First-principles data

r²SCAN run on beta-beryllia finished: E_f = -2.96 eV atom⁻¹; vs experiment: BeO (wurtzite, P63mc): formation enthalpy = -609.6 kJ/mol (298 K)
SCAN+rVV10 run on CsNa2LaI6 (space group R3) finished: E_f = -1.81 eV atom⁻¹
HSE06 run on FrRhF6 (space group R-3) finished: E_f = -1.93 eV atom⁻¹
OFR2 run on PtPd2Si2 (space group P4/mbm) (remark: doubtful: it includes the strain energy of another functional's geometry) finished: E_f = -0.49 eV atom⁻¹
r²SCAN run on P2OS2 (space group Cmc21) (remark: doubtful: it includes the strain energy of another functional's geometry) finished: E_f = -0.47 eV atom⁻¹
GGA-PBEsol run on In3GaPSb3 (space group Pm) finished: E_f = -0.07 eV atom⁻¹
r²SCAN run on Ag2CdGeS4 (space group I-4) finished: E_f = -0.46 eV atom⁻¹
mBEEF run on Ta3CuAl2 (space group Pm) (remark: doubtful: it includes the strain energy of another functional's geometry) finished: E_f = -0.05 eV atom⁻¹
GGA-PBEsol run on MgScPdSn (space group F-43m) finished: E_f = -0.63 eV atom⁻¹
r²SCAN run on Ag2GeTe3 (space group Imm2) finished: E_f = -0.09 eV atom⁻¹
HSE06 run on ZrSnS2Se2 (space group P-3m1) (remark: doubtful: it includes the strain energy of another functional's geometry) finished: E_f = -0.98 eV atom⁻¹
r²SCAN run on Rh2MgIn (space group P4/mmm) finished: E_f = -0.56 eV atom⁻¹